DFT results

1. Ga vacancy near the interface of Si$_3$N$_4$ on polar Al$_{0.25}$Ga$_{0.75}$N, d = 3.9 Å from interface 2 into Al$_{0.25}$Ga$_{0.75}$N, (000$\bar{1}$) N-face of Al$_{0.25}$Ga$_{0.75}$N abutting Si$_3$N$_4$, NN: 4 N: TASK (remark: one site in one model; the same calculation in HSE06 missed its lab check) transition level above valence band of Al0.25Ga0.75N (+1/0) 0.56 eV